Computed values

formula  symmetry  system  functional  remark  net magnetic moment μ [μB per atom]
Sr2CrNbO6  C2/m  +2% uniaxial strain along [010]  BEEF-vdW  not the ground state  0.30
MnAl2  P6/mmm  -  DFT-PBEsol  not the ground state  0.49
AgEuFSe  #129  under uniaxial strain of +1% in the [110] direction  DFT-HSE06  -  1.75
F2Fe2OPb2S2  #139  -1% isotropic strain within the (001) plane  DFT (LDA)  -  0.79
PtS3SeTi  #156  -  DFT-PBEsol  -  0.06
CoGa2Nb  #123  under uniaxial strain of -2% in the [100] direction  DFT-PBEsol  -  0.07
CoNiP  #189  at the lattice parameters of RhNiP  DFT-PBEsol  -  0.03
TiNbMo2O6  R3  -  SOGGA  -  0.15